Calculated properties

With r²SCAN, we obtain for Hf5Cd (P4/mmm) (+2% uniaxial strain along [100]) (remark: without LO-TO splitting) an ω_max(Γ) of 144 cm-1.